Simulation summary

When tetragonal PbCaW2S6 (lead calcium tungsten sulfide) [P4/mmm] is calculated with MS2 (remark: doubtful), the density of states N(E) averaged over approximately E_F ± 0.2 eV is 0.354 states/eV per atom.
When Cd4S2SeTe [P4mm] is calculated with DFT (LDA) (remark: doubtful: it relaxed to a cell whose proportions differ from the given one's by over 8%), the density of states N(E) averaged over approximately E_F ± 0.2 eV is 0.134 states/eV per atom.
We ran DFT (PBE) on A7 antimony (-2% biaxial strain in the (0001) plane) (remark: doubtful) and found that its density of states N(E) averaged over approximately E_F ± 0.2 eV is 0.121 states/eV per atom.
We ran revPBE on CdCuO2 [P4/mmm] and found that its density of states N(E) averaged over approximately E_F ± 0.2 eV is 0.593 states/eV per atom and its average band velocity magnitude at E_F is 3.435 10⁵ m/s.